Simulation summary

FeW7Ni2 in #38 by GGA-PBEsol → volume 14.3 Å³/atom
AgInTe2 in I-42d by HSE06@PBE → theoretical band gap 0.96 eV [measured: band gap 0.99 eV (300 K, indirect, absorption)]